{"compound": "MnPtSe4", "space_group": "C2/m, No. 12", "method": "r²SCAN+rVV10", "remark": "not the ground state", "largest local spin magnetic moment μ_spin [μ_B]": 3.466}
{"compound": "CaAgZnSi2", "space_group": "I-4m2, No. 119", "system": "magnesium dopant on a silver site (Mg_Ag), substitution level 1/5", "method": "PET-OMat-S (machine-learned potential)", "substitution energy [eV]": 0.09}
{"compound": "CoOs3Ga", "space_group": "Cm, No. 8", "method": "PBEsol", "average distance from Os to its 12 nearest neighbors [Å]": 2.655, "average distance from Co to its 12 nearest neighbors [Å]": 2.653}
{"compound": "RuFeIr4", "space_group": "Pmmm, No. 47", "method": "r²SCAN", "magnetic moment per atom [μB per atom]": 0.44}